Task: estimate the LAK on r2SCAN geometries result for Sn-substituted InAs (F-43m, In-site dopant fraction 6.25%, dopant concentration 1.1×10²¹ cm⁻³) (periodic array of neutral dopants, at the undoped r2SCAN+rVV10 lattice, no spin-orbit coupling) (remark: the same calculation in HSE06 missed its lab check; the sampled k-points may miss some valleys).
Answer: rise of the absorption edge (undoped host with as many electrons in jellium) 1.411 eV, optical effective mass (undoped host with as many electrons in jellium) 0.270 m_e and unscreened plasma energy (undoped host with as many electrons in jellium) 2.38 eV

Q: What does r2SCAN give for InP (F-43m) at a substitutional Se doping level of 3.1×10²⁰ cm⁻³ (P-site dopant fraction x = 1.56%) (periodic array of neutral dopants, at the undoped r2SCAN+rVV10 lattice, no spin-orbit coupling) (remark: the same calculation in HSE06 missed its lab check; the sampled k-points may miss some valleys)?
A: The rise of the absorption edge (undoped host with as many electrons in jellium) is 0.887 eV, the optical effective mass (undoped host with as many electrons in jellium) is 0.258 m_e and the unscreened plasma energy (undoped host with as many electrons in jellium) is 1.28 eV.